DFT results

DFT-r2SCAN gives orthorhombic YMnCo4 [Cmmm] a crystallographic density Dx of 7.25 g/cc, a cohesive energy per atom of 4.49 eV per atom and a N(EF) of 0.77 per eV per atom.
DFT-r2SCAN predicts that NiScSe [Pnma] (no spin) has a crystallographic density Dx of 6.59 g/cc, a cohesive energy per atom of 4.61 eV per atom and a N(EF) of 0.752 per eV per atom.
DFT-PBE predicts that orthorhombic RbCu2TaSe4 [Ama2] has a crystallographic density Dx of 5.23 g/cc, an energy above the convex hull of competing phases of -10 meV atom⁻¹ and a cohesive energy per atom of 4.06 eV per atom.
r2SCAN+U gives tetragonal RbAcV2O6 [P4/mmm] a crystallographic density Dx of 5.38 g/cc.
DFT-r2SCAN predicts that Zr3Be5Zn [P-62m] has a crystallographic density Dx of 4.98 g/cc, an energy above the convex hull of competing phases of 39 meV atom⁻¹, a cohesive energy per atom of 4.38 eV per atom and a N(EF) of 0.53 per eV per atom.
r2SCAN+U gives cubic Ba2BiMnO6 [Fm-3m] a crystallographic density Dx of 7.51 g/cc, an energy above the convex hull of competing phases of 52 meV atom⁻¹ and a N(EF) of 0.09 per eV per atom.
r2SCAN+U predicts that orthorhombic Mn4NF5 [Cmmm] has a crystallographic density Dx of 4.27 g/cc.
DFT-PBE gives orthorhombic TlSrI3 [Cmcm] a crystallographic density Dx of 4.95 g/cc, an energy above the convex hull of competing phases of 11 meV atom⁻¹ and a cohesive energy per atom of 2.81 eV per atom.
r2SCAN+U gives MnMo2O7 [R-3] a crystallographic density Dx of 3.03 g/cc and an energy above the convex hull of competing phases of 30 meV atom⁻¹.
DFT-r2SCAN predicts that Li2CrMn3As3 [C2/m] has a crystallographic density Dx of 4.67 g/cc and a cohesive energy per atom of 3.32 eV per atom.
DFT-PBEsol predicts that orthorhombic LaLu2Pt2 [Pnma] has a crystallographic density Dx of 12.14 g/cc and a N(EF) of 0.73 per eV per atom.
DFT-r2SCAN gives orthorhombic EuNi5H4 [Cmmm] a crystallographic density Dx of 8.01 g/cc, an energy above the convex hull of competing phases of 121 meV atom⁻¹, a cohesive energy per atom of 3.64 eV per atom and a N(EF) of 0.69 per eV per atom.
DFT-r2SCAN predicts that Ca4Ni7In6 [Im-3m] has a crystallographic density Dx of 6.51 g/cc, an energy above the convex hull of competing phases of 163 meV atom⁻¹, a cohesive energy per atom of 3.44 eV per atom and a N(EF) of 0.47 per eV per atom.
DFT-r2SCAN gives orthorhombic Sc2Pt [Pnma] a crystallographic density Dx of 7.75 g/cc, an energy above the convex hull of competing phases of -56 meV atom⁻¹, a cohesive energy per atom of 5.63 eV per atom and a N(EF) of 0.96 per eV per atom.
DFT-PBEsol predicts that monoclinic Y2HfTaN5 [Cm] has a crystallographic density Dx of 8.25 g/cc.
DFT-r2SCAN gives cubic NbRe2Al [Fm-3m] (spin-unpolarized) a crystallographic density Dx of 13.41 g/cc, a cohesive energy per atom of 6.50 eV per atom and a N(EF) of 0.73 per eV per atom.
DFT-r2SCAN predicts that tetragonal FeNiAs [P4/nmm] has a crystallographic density Dx of 8.11 g/cc, an energy above the convex hull of competing phases of 80 meV atom⁻¹, a cohesive energy per atom of 4.18 eV per atom and a N(EF) of 0.26 per eV per atom.
DFT-r2SCAN gives B2 HfCo (spin-unpolarized) a crystallographic density Dx of 12.86 g/cc, a cohesive energy per atom of 5.77 eV per atom and a N(EF) of 1.11 per eV per atom.
DFT-r2SCAN gives orthorhombic LiCuPaO4 [Imma] a crystallographic density Dx of 6.55 g/cc and a cohesive energy per atom of 5.82 eV per atom.
DFT-r2SCAN predicts that tetragonal YbU2ON2 [I4/mmm] has a crystallographic density Dx of 13.33 g/cc, an energy above the convex hull of competing phases of 53 meV atom⁻¹, a cohesive energy per atom of 6.25 eV per atom and a N(EF) of 0.58 per eV per atom.
DFT-r2SCAN predicts that A15 Mo3Ge has a crystallographic density Dx of 9.96 g/cc, an energy above the convex hull of competing phases of -85 meV atom⁻¹, a cohesive energy per atom of 5.35 eV per atom and a N(EF) of 0.46 per eV per atom. Experiment gives Mo3Ge (Pm-3n) a density of 9.97 g/cm³ (β-W type, X-ray density).
DFT-r2SCAN gives LaPd3Pt2 [Amm2] a crystallographic density Dx of 12.67 g/cc, a cohesive energy per atom of 5.29 eV per atom and a N(EF) of 0.77 per eV per atom.
r2SCAN+rVV10 gives tetragonal Sc2BeC2 [I4/mmm] a crystallographic density Dx of 3.24 g/cc, a cohesive energy per atom of 6.06 eV per atom and a N(EF) of 0.316 per eV per atom.
DFT-r2SCAN gives tetragonal AlPO4 (aluminium orthophosphate) [I-4] a crystallographic density Dx of 2.19 g/cc, an energy above the convex hull of competing phases of 7 meV atom⁻¹ and a cohesive energy per atom of 5.91 eV per atom. Experiment gives AlPO4 (phase not stated) a density of 2.618 g/cm³ (single crystal).